DFT results

At the r²SCAN+rVV10 with HSE06 band edges level, cubic Fe (111) on a trigonal CaO2H2 (0001) substrate (remark: this method failed a lab check: a barrier's change between two metals on one substrate) shows an n-SBH of 1.98 eV and a p-SBH of 4.16 eV.
At the a dielectric-dependent hybrid with spin–orbit coupling level, PbTiO3/CaSnO3 on SrZr0.25Ti0.75O3(001) shows a ΔE_v (PbTiO3 relative to CaSnO3) of 1.87 eV, a calculated E_g(PbTiO3) of 2.43 eV and a calculated E_g(CaSnO3) of 4.97 eV.
According to r²SCAN+rVV10, Fm-3m Ir(110) on I4/mmm Sr3Ti2O7(001), fit 2 (remark: this method failed a lab check: work of separation) has a work of separation of 1.90 J/m².
According to r²SCAN+rVV10 with HSE06 band edges, the trigonal MgCl2 (0001)/cubic KCl (100) interface has a ΔE_v (MgCl2 relative to KCl) of -1.90 eV and a ΔE_c (MgCl2 relative to KCl) of -1.49 eV.
According to r²SCAN+rVV10 with HSE06 band edges, the B1 LiF (100)/tetragonal K2MgH4 (001) interface has a ΔE_v (LiF relative to K2MgH4) of -4.59 eV and a ΔE_c (LiF relative to K2MgH4) of 2.65 eV.
According to r²SCAN+rVV10, cubic LaPb3 (111) on top of cubic BAs (111)A, lattice match 2 has a shortest interfacial contact distance of 2.46 angstrom and an interfacial dipole shift of -0.614 eV.
According to r²SCAN+rVV10, monoclinic Ni3Sn4 (100) on top of hexagonal InGaO3 (10-12) has a shortest interfacial contact distance of 1.78 angstrom and an interfacial dipole shift of -1.74 eV.
According to r²SCAN+rVV10, TiN(001) on TiO2(101) (rutile structure) has a metal–substrate distance of 1.83 angstrom.